Task: estimate the HSE06 hybrid DFT result for an H interstitial near the Si₃N₄/GaN(1-100) interface (4.6 Å into the amorphous Si3N4 from interface 2, bonded to 1 N at charge +1, bonded to 1 Si at charge -1) (remark: one site in one model; this method missed its lab check).
Answer: effective correlation energy U_eff at charge state 0 -4.50 eV